| Crystal | Space group | Case | Theory | Result |
|---|---|---|---|---|
| Al3GaO6 | Cm | +3% equibiaxial strain in (010) | PBE | longest distance from O to its first shell of neighbours 2.115 Å; strain normal to the (010) plane -1.302 % |
| MgCdGa2Al2O8 | Imm2 | +1% uniaxial deformation along [100] | r2SCAN | longest distance from O to its first shell of neighbours 2.100 Å; mean transverse strain -0.297 % |
| LiFeP2O7 | P21 | +1.5% equibiaxial strain in (001) | PBEsol | longest distance from O to its first shell of neighbours 1.616 Å; strain normal to the (001) plane -0.881 % |
| V2O5 | P-1 | +1% equibiaxial strain in (100) | PBE+D3(BJ) | longest distance from O to its first shell of neighbours 2.021 Å; strain normal to the (100) plane -1.791 % |
| CsLuC2O6 | C2/c | +1% uniaxial deformation along [100] | r2SCAN | longest distance from O to its first shell of neighbours 1.290 Å; mean transverse strain -0.309 % |
| WNbO4 | Cmmm | -1% uniaxial strain along [010] | PBEsol | longest distance from O to its first shell of neighbours 2.064 Å; mean transverse strain 0.205 % |
| SnSiO4 | P2 | under 3 GPa | PBEsol | longest distance from O to its first shell of neighbours 1.939 Å; change in volume -18.15 % |
| brookite (TiO2) | - | - | PBEsol | longest distance from O to its first shell of neighbours 2.056 Å |
| theta-Al2O3 | C2/m | +1% biaxial strain in the (001) plane | PBE | longest distance from O to its first shell of neighbours 2.037 Å; strain normal to the (001) plane -0.472 % |
| Hf2TaGeO8 | Pmm2 | - | PBEsol | longest distance from O to its first shell of neighbours 2.646 Å |
| NbMoO5 | Amm2 | +2% equibiaxial strain in (010) | PBEsol | longest distance from O to its first shell of neighbours 2.077 Å; strain normal to the (010) plane -1.230 % |
| Ti2N2O | Cmc21 | - | PBEsol | longest distance from O to its first shell of neighbours 1.811 Å |